Simulation summary

LDA gives tetragonal AgZn2GaS4 (space group I-42m) an electron effective mass m* of 0.15 m_0.